Computed values

[r²SCAN + T-matrix and Boltzmann transport] aluminium nitride, C(N) defect, charge -1, defect conc. 1E20 cm-3, w/o free-carrier scattering (remark: this method missed its lab check on dopants that give free carriers; the defect's scattering is probably a little low; the change in the bonds probably reaches beyond the atoms calculated): average defect scattering rate of 2 THz phonons from the force-constant difference alone = 0.042 ns⁻¹, average defect scattering rate of 3 THz phonons from the force-constant difference alone = 0.27 ns⁻¹, average defect scattering rate of 4 THz phonons from the force-constant difference alone = 1.0 ns⁻¹, average defect scattering rate of 6 THz phonons from the force-constant difference alone = 10 ns⁻¹, average defect scattering rate of 8 THz phonons from the force-constant difference alone = 28 ns⁻¹, average defect scattering rate of 12 THz phonons from the force-constant difference alone = 11 ns⁻¹
[r²SCAN+rVV10] substrate-free ZrO2 film with a thickness of 6 cation layers, cut parallel to the (010) plane of the polar Pca21 crystal, polar along c, each face carrying 1 × 2 Cl in place of 1 O per 27 Å² (remark: the same calculation in HSE06 missed its lab check; the k-mesh can miss a band edge): mean bulk-based ionization potential (IP) of the top and bottom surfaces = 8.91 eV
[HSE06 on r²SCAN geometries] amorphous oxide with a metal composition of In:Ga:Zn = 1:1:4, In atom (bonded to 6 O; 3.44 Å from the defect) at interstitial H (charge +1; as a hydroxyl; nearest metals Zn at 2.4 Å, Zn at 2.4 Å, Zn at 2.5 Å, Zn at 2.7 Å and Zn at 2.8 Å) (remark: such values missed their lab check, which had only other elements; a learned potential made the glass): ¹¹⁵In quadrupole coupling C_Q (eQV_zz/h) = 161 MHz
[r2SCAN meta-GGA] 3:1:2 amorphous In-Ga-Zn oxide (In:Ga:Zn atomic ratio) (remark: a learned potential made the glass): P(CN = 3) for Zn = 1 %, P(CN = 4) for Zn = 77 %, P(CN = 5) for Zn = 20 %, P(CN = 6) for Zn = 2 %
[r²SCAN+rVV10] Re(0001) with 8.6×10¹⁴ cm⁻² O adsorbed on the terrace, etch step *ReO + *O → ReO2(g) (the Re is an adatom, and takes O from the terrace), 1.05 nm² supercell (remark: the open-shell product is less sure): zero-point energy correction to the reaction energy, products separated = -0.04 eV
[rev-vdW-DF2] CHCHCHCHCC* → CCHCHCHCC* + H* on Cu(111): d(C–H) at the transition state for the bond being cleaved = 1.70 angstrom, modulus of the imaginary harmonic frequency of the transition structure on a rigid slab = 891 cm-1, total net Bader charge of the adsorbed species in the TS geometry = -1.04 e, E_ZPE(TS) − E_ZPE(IS) = -0.14 eV
[r²SCAN+rVV10] Si-substituted Pbca HfO2 (antipolar orthorhombic), Si/(all cations) = 3.12%, σ = 0, single SQS configuration, Hf31SiO64: average effective coordination number of Si = 4.7, mean interatomic distance from Si to its bonded neighbors = 1.771 angstrom, average effective coordination number of Hf = 6.8, mean interatomic distance from Hf to its bonded neighbors = 2.132 angstrom, average effective coordination number of O = 3.3, mean interatomic distance from O to its bonded neighbors = 2.109 angstrom
[r²SCAN-D4/SMD//B3LYP-D4] Si–O bond-breaking reaction of the OH⁻ anion with the zirconium silicate cluster Si(OH)3-OZr(OH)3 in water, associative attack at 1 molar etchant, with 3 more water molecules included explicitly (remark: this method missed its lab check; includes the metal's uptake of water; the metal may hold too few waters; forms with a further bridge, which can be much lower, were left out): ΔGRC relative to isolated reactants (T = 25 °C) = -74.9 kJ mol⁻¹, Gibbs free energy change at 25 °C from the separated reactants to transition state 1 (Si-O bond-forming step) = 5.1 kJ mol⁻¹, free energy of intermediate 1 (adduct) at 25 °C with respect to the separated reactants = -5.2 kJ mol⁻¹, ΔG(IM2) relative to isolated reactants (adduct, T = 25 °C) = -26.4 kJ mol⁻¹, Gibbs free energy of TS3 (Si-O bond cleavage) relative to the separated reactants at 25 °C = -14.5 kJ mol⁻¹, relative free energy of the product complex (PC) at 25 °C, with the sum of the isolated reactants set to zero = -55.5 kJ mol⁻¹
[one-shot HSE06 on r²SCAN+rVV10 orbitals and geometries] freestanding (110)-oriented monoclinic HfO2 (P21/c) thin film with a thickness of 6 cation layers, before adsorption (remark: not checked against measurements; the k-mesh can miss a band edge): electron affinity measured from the bulk EC to the mean of the two surface vacuum levels = 1.15 eV
[r²SCAN + SOC + Boltzmann transport with a constant relaxation time] SrPd2Bi2 (P4/nmm), r2SCAN structure (remark: the same calculation in r2SCAN missed its lab check on Hall coefficients for a constant mean free path; without dispersion, so weakly bound layers or chains may lie too far apart; a component's sign depends on the scattering that is assumed; so anisotropic that a polycrystal's value can lie far from the mean): weak-field ordinary Hall coefficient at 295 K with the magnetic field along the a axis = 7.19 ×10⁻¹⁰ m³/C, low-field ordinary RH (295 K, H ∥ c) = -1.84 ×10⁻¹⁰ m³/C, directionally averaged low-field Hall coefficient R0 at T = 295 K = 4.18 ×10⁻¹⁰ m³/C
[rev-vdW-DF2] H:Ge(100)-(2×1) with one Ge–H bond per dimer atom, ordered monolayer of the alkene C10H20 (Ge-H* + R-CH=CH2 → Ge-CH2CH2R*, R = octyl), Γ = 3.13 molecules nm⁻², 1/cell (remark: this kind of calculation missed its lab check; such changes were mostly too negative): ΔWF upon coating (vacuum-level offset, band bending not included) = -0.67 eV
[ωB97M-V/C-PCM//B3LYP-D4] aqueous HCl + Sn(OH)3(OSi(OH)3) reaction that gives Si(OH)4 + SnCl(OH)3, undissociated solutes at 1 mol L⁻¹ in pure water, no explicit solvent molecules (remark: checked against only a few measurements): ΔG at 25 °C = -55.4 kJ mol⁻¹
[RPBE] diffusion of the Sc self-interstitial along the coincidence interface of Al3Sc(111) with Ta-terminated WC-type TaN(0001), 1:4 coincidence cell, rotation angle 0°, TaN strained by -1.6% and -1.6% (remark: the same calculation in r2SCAN missed its lab check; an idealized interface; the defect's lowest form includes an antisite, and might come apart; a path might leave an antisite behind; may depend on the cell's width): migration barrier along [10-1] = 1.17 eV, migration barrier along [-12-1] = 1.17 eV, migration barrier along the easiest direction, referenced to bulk = 0.38 eV, migration barrier in the easiest direction minus the bulk's, plus the segregation energy = -0.14 eV
[r²SCAN+rVV10] methylated silica glass (SiCOH) with equal numbers of methyl groups and Si atoms (simulation cell Si22C22O33H66), reaction Si-CH3 + HF → Si-F + CH4 of one molecule with one Si-CH3 bond, single typical site prior to adsorption: bond length 1.84 Å, Si to be attacked with 3 O and 1 C neighbors, departing C with 3 H and 1 Si neighbors at 109°, 111° and 113° to the bond (remark: the glass is a bond-switching model): Bader atomic charge Q of the attacked silicon centre = 3.15 e, q_Bader(leaving C) = -0.74 e
[r2SCAN meta-GGA] amorphous In-Ga-Zn oxide (In:Ga:Zn = 5:1:3), O atom (bonded to 1 In, 1 Ga and 2 Zn at 1.93 to 2.21 Å), defect-free, quenched sample 3 (remark: such values missed their lab check; a learned potential made the glass): ¹⁷O quadrupolar coupling constant C_Q = 1.98 MHz, EFG asymmetry parameter η = 0.80
[r2SCAN meta-GGA] β-trisilicon tetranitride, Ti(Si) defect, μ_tot(q = 0) = 0 μB, μ_tot(q = -1) = 1 μB (remark: such values missed their lab check): lattice relaxation energy in charge state 0, starting from the relaxed structure of charge state -1 = 0.73 eV, Huang–Rhys factor on the q = 0 potential energy surface, starting from the q = -1 structure = 10, accepting-mode phonon energy ħΩ for charge state 0, along the 0/-1 configuration coordinate = 61 meV, lattice relaxation energy in charge state -1, starting from the relaxed structure of charge state 0 = 0.70 eV, Huang–Rhys factor on the q = -1 potential energy surface, starting from the q = 0 structure = 10, accepting-mode phonon energy ħΩ for charge state -1, along the 0/-1 configuration coordinate = 58 meV
[RPBE//r²SCAN+rVV10] (0001) surface of GaN, three quarters of its topmost gallium atoms capped by OH and the remainder by H2O, following adsorption of 5.7 HF per square nanometer, removal of one surface atom as NH3(g), 1.05 nm² supercell (remark: not checked against measurements; a rebuilt layer, which a real surface needn't reach; an upper bound; the polar slab has an unscreened field; the starting surface has a lower form): lowest-energy removal cost among the sites examined, any ligands taken off the surface = 1.13 eV
[RPBE] oxygen at the Σ5 (001) twist grain boundary in face-centered cubic rhodium, one solute per 0.72 nm² of boundary area (remark: the same calculation in r2SCAN missed its lab check): segregation energy at the most stable site, relative to an interstitial site in bulk Rh (negative = favorable segregation) = -1.03 eV
[r²SCAN+rVV10] polar orthorhombic (Pca21) HfO2 with Al on 6.25% of the cation sites and Ta on 6.25% of the cation sites, stress-free, one quasi-random Hf28Al2Ta2O64 cell (remark: not checked against measurements): BH = 208 GPa, G_VRH = 112 GPa
[scalar-relativistic PBE0] neutral Mo atom interacting with a neutral Rh atom in vacuum, lowest unrestricted SCF solution located (remark: unlike r2SCAN's): Nα − Nβ at R = 0.45 Å = 3
[LAK on r²SCAN geometries] amorphous In-Ga-Zn oxide (In:Ga:Zn = 2:1:1), O atom (bonded to 3 In; 3.99 Å from the defect) at interstitial H (charge -1; as a hydroxyl; nearest metals Ga at 2.4 Å, Zn at 2.5 Å, In at 2.6 Å, Zn at 2.7 Å and Ga at 3.1 Å) (remark: such values missed their lab check; a learned potential made the glass; metals trap two of the electrons, and in HSE06 such forms are almost never as stable as charge +1; includes a lasting rearrangement of the glass; the sign means little, as η is near 1): ¹⁷O quadrupolar coupling constant C_Q = 4.68 MHz
[HSE06 hybrid DFT] alpha-quartz silicon dioxide, As(Si)-B(Si) complex, lowest-energy configuration for each charge state (remark: the supercell may bias an open shell's anisotropy; not checked against measurements): dE_f/dε_∥ ((001) biaxial strain, tension positive, charge state +1, EF = E_VBM) = 79 meV/%, lowest slope of formation energy vs. tensile strain among defect orientations, uniaxial stress along [100], charge +1, Fermi level at the valence band maximum = 34 meV/%, maximum strain derivative of the defect formation energy over orientations, uniaxial tension along [100], charge state +1, Fermi level at the VBM = 43 meV/%
[r²SCAN+rVV10] wurtzite AlN with P on 2.08% of the anion sites, stress-free, Al48PN47 cell, single domain: e33 (clamped-ion) = -0.43 C/m², internal-strain contribution to the piezoelectric constant e33 = 1.94 C/m², clamped-ion C33 = 464 GPa
[r²SCAN molecular dynamics] molybdenum(IV) sulfide, recoil event initiated on the sulfur sublattice, 2H stacking, CN = 3 (Mo), N = 150 atoms, T = 0 K, lattice from r2SCAN+rVV10, recoil tilted ~3° from [000-1], 128° from the vector to a bonded atom, impact parameter b = 0.2 Å for the Mo 4.7 Å downrange: largest single-atom E_kin excluding the struck atom, following a recoil of 6.91 eV = 0.9 eV, largest single-atom E_kin excluding the struck atom, following a recoil of 7.57 eV = 1.0 eV, largest single-atom E_kin excluding the struck atom, following a recoil of 8.29 eV = 0.4 eV, largest single-atom E_kin excluding the struck atom, following a recoil of 9.95 eV = 0.8 eV, largest single-atom E_kin excluding the struck atom, following a recoil of 11.9 eV = 1.1 eV, largest single-atom E_kin excluding the struck atom, following a recoil of 14.3 eV = 2.6 eV